[optB88-vdW] Bi6SeS5Te3 (Cm, no. 8) (remark: doubtful: it includes the strain energy of another functional's geometry): energy of mixing from Bi2Se2Te and Bi2S2Te in the R3m structure = -4.001 meV/atom